Computed values

At the r2SCAN level, Ge5C (I-4m2) shows a density of 5.500 g/cm³, a mean distance to the nearest neighbour of 2.271 Å, a lattice constant a of 3.750 Å, a lattice constant c of 16.11 Å and a mean distance from the C site to its 4 nearest neighbours of 2.155 Å.
At the PBEsol level, AgCs$_5$O$_2$Te (P4/mmm) (remark: doubtful) shows a static dielectric constant of 11.
At the r²SCAN+D3(BJ)-ATM level, Ba$_3$Cu$_2$O$_5$S$_2$Sc$_2$ (I4/mmm) (remark: without LO-TO splitting) shows a highest zone-center phonon of 721 cm-1.
According to r2SCAN, WNiIrRh (I-4m2) has a density of 16.48 g/cm³, a mean distance to the nearest neighbour of 2.657 Å, a lattice constant a of 3.841 Å, a lattice constant c of 7.342 Å and a mean distance from the Ni site to its 12 nearest neighbours of 2.677 Å.
At the r2SCAN level, Se$_2$TeZn$_3$ (Imm2) (biaxially strained by -3% in the (001) plane) shows a lattice constant a of 3.996 Å, a lattice constant b of 11.97 Å, a lattice constant c of 5.997 Å, a density of 5.575 g/cm³, a mean distance to the nearest neighbour of 2.465 Å and a shortest distance from Zn to its first shell of neighbours of 2.436 Å.
According to WC, BaPdY$_3$ (Pm$\bar{3}$m) (remark: doubtful) has a density of states within about 0.2 eV of the Fermi level of 1.465 states/eV per atom.
According to PBEsol, CuNi$_4$Sc (F$\bar{4}$3m) (at 2 GPa) has a density of states within about 0.2 eV of the Fermi level of 1.026 states/eV per atom.
According to PBEsol, CaPdSi (P4/nmm) has a resistivity times mean free path, ρλ (in the basal plane) of 9.779 10⁻¹⁶ Ω m², a resistivity times mean free path, ρλ (along c) of 29.92 10⁻¹⁶ Ω m², a Poisson's ratio (Hill average) of 0.279, a longitudinal speed of sound in a polycrystal of 4.963 km/s, a transverse speed of sound in a polycrystal of 2.750 km/s and an elastic Debye temperature of 336.5 K.
At the PBEsol level, GaSiTi (Cmcm) (biaxially strained by -1.2% in the (001) plane) shows a density of states within about 0.2 eV of the Fermi level of 0.504 states/eV per atom, an energy relative to the unstrained cell of 3.084 meV/atom and a mean in-plane stress, positive in tension of -2.990 GPa.
At the HSE06 level, AuAgO2 (Pmna) shows a calculated band gap of 1.8 eV.
At the r2SCAN level, CuLaNiSi (P$\bar{6}$m2) shows a resistivity from phonons at 300 K (in the basal plane) of 37.30 μΩ cm, an electron-phonon coupling constant λ of 0.902 and an electrons' mean free path at 300 K of 3.412 nm.
At the SevenNet-0 (machine-learned potential) level, ordered Sn$_{0.25}$Ge$_{0.375}$Si$_{0.375}$ (R3m) shows an elastic constant C44 of 10.83 GPa, a Poisson's ratio (Hill average) of 0.375, a Vickers hardness (empirical estimate) of 2.199 GPa, a longitudinal speed of sound in a polycrystal of 4.034 km/s, a transverse speed of sound in a polycrystal of 1.803 km/s and an elastic Debye temperature of 207.1 K.
At the r2SCAN level, Nb3Au (Pm-3n) shows a density of states within about 0.4 eV of the Fermi level of 1.138 states/eV per atom, a shear modulus (Hill average) of 66.10 GPa, a Young's modulus (Hill average) of 178.1 GPa, an elastic constant C11 of 355.4 GPa, an elastic constant C12 of 113.6 GPa and an elastic constant C44 of 43.07 GPa.
According to LDA, Br$_6$Li$_2$NaP (R$\bar{3}$) has a volume of 24 Å³/atom.
At the r2SCAN level, F$_6$HfSr (Fm$\bar{3}$m) shows an electron effective mass of 0.66 m_e.
According to r2SCAN, F$_6$HgIn$_2$Mn (Fm$\bar{3}$m) has a density of 5.293 g/cm³, a mean distance to the nearest neighbour of 2.196 Å, a lattice constant a of 9.093 Å and a mean distance from the Hg site to its 6 nearest neighbours of 2.726 Å.